DFT results

* CsSb (P6₃/mmc): revTPSS (remark: doubtful: it includes the strain energy of another functional's geometry) energy per atom referenced to the P212121 structure 1095 meV per atom